## KGaH₂ (001) (Cmcm), 4.5 Å film
r2SCAN meta-GGA results
computed E_g^dir: 1.866 eV

## Cd₄HgS₂Se₃ (112̄0) (R3m), 6.4 Å film
HSE12 results
E_vac − E_VBM: 6.35 eV

## KAuTe₂ (P4/mbm), Sb_Te, 1 in 16
HSE06 hybrid DFT results
lattice parameter a: 8.287 Å
c: 4.016 Å
average nearest-neighbor distance at the 2-coordinate dopant site: 2.649 Å
volume change per atom: -0.196 %

## Ru₂Cl₅Br (Amm2), Te_Cl (site 1 of 3), 1 in 20
PET-OMAD-S (machine-learned potential) results
remark: doubtful: it includes the strain energy of another functional's geometry
energy of substitution: 1.08 eV